Simulation summary

| compound | system | functional | remark | result |
|---|---|---|---|---|
| W(100) without adsorbates | one impact of a neutral 8 eV He atom, 0° off-normal, 0 K slab, initial line of flight 1.45 and 1.70 Å from two W atoms of the top layer, depth z positive into the slab from the outermost host atom | r2SCAN molecular dynamics | one trajectory, not a mean | kinetic energy of the target slab 0.7 fs into the simulation 0.00 eV; kinetic energy of the target slab 4 fs into the simulation 0.00 eV; kinetic energy of the target slab 7.4 fs into the simulation 0.00 eV; kinetic energy of the target slab 10.9 fs into the simulation 0.00 eV; kinetic energy of the target slab 14.9 fs into the simulation 0.02 eV; kinetic energy of the target slab 20.4 fs into the simulation 0.13 eV |
| Pt(111) without adsorbates | one impact of a neutral 14.3 eV Xe atom, 45° off normal, 0 K slab, initial line of flight 1.72 and 1.99 Å from two Pt atoms of the top layer, depth z positive into the slab from the outermost host atom | r2SCAN molecular dynamics | one trajectory, not a mean | kinetic energy of the target slab 299 fs into the simulation 2.20 eV |